## Si₃₂C₁₆O₄₈H₃₂ model of organosilicate glass (SiCOH) in which one bridge in four is CH₂, reaction Si-C + H2 → Si-H + H-C of one molecule with one Si-C bond, at one 1.87 Å bond picked for a low product, with the attacked Si bonded to 2 O and 2 C, and the leaving C to 2 H and 2 Si at angles of 107°, 111° and 116° to the bond
PBE0-D3(BJ) on r²SCAN+rVV10 geometries results
remark: barely checked against measurements; the glass is a bond-switching model; other bonds change too; probably about 0.2 eV too low, to judge by coupled cluster on molecules
transition-state energy relative to the gas-phase molecule and pristine glass: 2.75 eV
activation energy relative to the molecule's lowest-energy state next to the bond: 2.90 eV

## bare W(110), reaction Hf(NMe2)4 → C8H23HfN4* + H* (by C-H scission; Hf(NMe2)4 = tetrakis(dimethylamido)hafnium) at a full inhibitor layer of ethanethiol (bound by EtSH → C2H5S* + ½ H2; 6.1 per nm²), less one molecule per cell,, 1.48 nm² cell
rev-vdW-DF2//r²SCAN+rVV10 results
remark: not checked against measurements; the inhibitors move aside, over an unknown barrier
apparent activation energy relative to the separated reactants: 0.61 eV
barrier height measured from the adsorbed state: 1.08 eV
transition-state destabilization by the inhibitor (positive if raised), inhibited minus uninhibited surface at their respective best sites: 3.65 eV
E(adsorbed products) − E(separated reactants): -0.35 eV

## clean copper (111) surface, reaction Hf(NMe2)4 → C8H23HfN4* + H* (by C-H scission; Hf(NMe2)4 = tetrakis(dimethylamido)hafnium) at a full inhibitor layer of 1,2,4-triazole (bound by triazole → C2H2N3* + ½ H2; 5.4 per nm²), 1.48 nm² cell
optB88-vdW//r²SCAN+rVV10 results
remark: not checked against measurements; the inhibitors move aside, over an unknown barrier
apparent activation energy relative to the separated reactants: -0.80 eV
barrier height measured from the adsorbed state: 1.40 eV
E(adsorbed products) − E(separated reactants): -2.12 eV

## amorphous HfO₂ with 6.7 OH/nm², reaction MoO2Cl2 → MoO2Cl* + Cl* at a full inhibitor layer of trimethoxy(propyl)silane (bound by Si(nPr)(OMe)3 + H* → SiC5H13O2* + CH4O; 2.5 per nm²), 1.19 nm² cell
optB88-vdW//r²SCAN+rVV10 results
remark: not checked against measurements; from a constrained structure, not a true saddle; one patch of a glass that a learned potential made; the top may be a constrained point on the way into the layer
apparent activation energy relative to the separated reactants: -0.18 eV
transition-state destabilization by the inhibitor (positive if raised), inhibited minus uninhibited surface at their respective best sites: 1.34 eV

## SiBCN glass (H atomic fraction 8%, model stoichiometry Si₂₈B₂₄N₅₄C₈H₁₀), reaction B-N + HF → B-F + H-N of one molecule with one B-N bond, at one 1.46 Å bond picked as typical, with the attacked B bonded to 3 N, and the leaving N to 1 B and 2 Si at angles of 81° and 83° to the bond
rev-vdW-DF2 on r²SCAN+rVV10 geometries results
remark: barely checked against measurements; the glass is a bond-switching model; this glass's gap and easiest reactions may be those of defects; probably about 0.2 eV too low, to judge by coupled cluster on molecules; the highest of 2 saddles; a higher saddle may lie on the way
transition-state energy relative to the gas-phase molecule and pristine glass: 0.83 eV

## TiN(111) + 1 ML O (next-layer N sites) + 1/3 ML H (on O), reaction O-H* + MoOCl4 → O-MoOCl3* + HCl, 0.93 nm² cell
rev-vdW-DF2//r²SCAN+rVV10 results
remark: r2SCAN+rVV10 missed its lab check on barriers; a lower path may exist
apparent activation energy relative to the separated reactants: -0.90 eV

## bare Pt(111), reaction [C2H4O]H* + MoCl5 → [C2H4O]MoCl4* + HCl at a full inhibitor layer of ethanol (bound by EtOH → C2H5O* + ½ H2; 4.2 per nm²), 1.67 nm² cell
r²SCAN+rVV10 results
remark: not checked against measurements; the reference layer relaxed to a lower form
apparent activation energy relative to the separated reactants: -0.34 eV
barrier height measured from the adsorbed state: 1.16 eV
ΔEr for non-interacting reactants going to non-interacting products: -0.51 eV

## SiOCN glass (H atomic fraction 11%, model stoichiometry Si₄₀O₄₀N₁₈C₁₀H₁₄), reaction Si-O + NH3 → Si-NH2 + H-O of one molecule with one Si-O bond, mean over 3 typical bonds
PBE0-D3(BJ) on r²SCAN+rVV10 geometries results
remark: barely checked against measurements; the glass is a bond-switching model; probably about 0.2 eV too low, to judge by coupled cluster on molecules; at some sites the attacked bond doesn't fully break; at some sites the search may have missed a lower form
transition-state energy relative to the gas-phase molecule and pristine glass: 2.16 eV
activation energy relative to the molecule's lowest-energy state next to the bond: 2.73 eV

## NH₂/NH-terminated amorphous Si₃N₄ (4.3 NH₂/nm², 4.3 NH/nm²), reaction Ru(tmm)(CO)3 → Ru(tmm)(CO)2* + CO (Ru(tmm)(CO)3 = tricarbonyl(trimethylenemethane)ruthenium) at a full inhibitor layer of benzotriazole (bound by benzotriazole + NH2* → C6H4N3* + NH3; 3.4 per nm²), less one molecule per cell,, 1.16 nm² cell
ωB97M-V//r²SCAN+rVV10 results
remark: not checked against measurements; an unconfirmed saddle; its edge-sharing tetrahedra may be unusually reactive; one patch of a glass that a learned potential made; the slab has a lower form
apparent activation energy relative to the separated reactants: 0.83 eV
barrier height measured from the adsorbed state: 1.65 eV
transition-state destabilization by the inhibitor (positive if raised), inhibited minus uninhibited surface at their respective best sites: -0.02 eV

## porous organosilica glass (SiCOH) with Me/Si = 2/3 (simulation cell: Si₂₇C₁₈O₄₅H₅₄), reaction Si-O + H2 → Si-H + H-O of one molecule with one Si-O bond, mean over 3 typical bonds
r²SCAN on r²SCAN+rVV10 geometries results
remark: barely checked against measurements; the glass is a bond-switching model; probably about 0.2 eV too low, to judge by coupled cluster on molecules
transition-state energy relative to the gas-phase molecule and pristine glass: 2.80 eV
activation energy relative to the molecule's lowest-energy state next to the bond: 2.82 eV

## a-Si₂N₂O, reaction Si-O + HCl → Si-Cl + H-O of one molecule with one Si-O bond, at one 1.6 Å bond picked as typical, with the attacked Si bonded to 3 O and 1 N, and the leaving O to 2 Si at an angle of 145° to the bond
rev-vdW-DF2 on r²SCAN+rVV10 geometries results
remark: barely checked against measurements; a learned potential made the glass; other bonds change too; probably about 0.2 eV too low, to judge by coupled cluster on molecules; the attacked bond doesn't fully break
transition-state energy relative to the gas-phase molecule and pristine glass: 3.13 eV
activation energy relative to the molecule's lowest-energy state next to the bond: 1.16 eV

## bare Mo(110), reaction Ru(C6H6)(chd) → Ru(C6H6)* + chd* (Ru(C6H6)(chd) = (benzene)(1,3-cyclohexadiene)ruthenium), 1.12 nm² cell
RPBE//r²SCAN+rVV10 results
remark: r2SCAN+rVV10 missed its lab check on barriers; from a constrained structure, not a true saddle
apparent activation energy relative to the separated reactants: -0.68 eV